## HfMoGe (P31m), neutral Ge vacancy (next to 6 Hf and 3 Mo), 27-atom cell, from the pure elements
DFT (PBEsol) results
E<sub>form</sub>: 3.5 eV

## rhombohedral Au<sub>2</sub>SnSb<sub>2</sub> (gold tin antimonide) (No. 166), neutral Va<sub>Sn</sub>, supercell size: 35 atoms, reference: pure elements
HSE06 hybrid DFT results
remark: doubtful: it includes the strain energy of another functional's geometry
E<sub>form</sub>: 1.1 eV